We ran RPBE on CrB-type AlHf (Cmcm) (remark: not checked against measurements) and found that its Sharvin conductance per unit area through the (111) plane is 0.717 ×10¹⁵ S/m² and its mean ballistic G/A, averaged over all planes is 0.586 ×10¹⁵ S/m².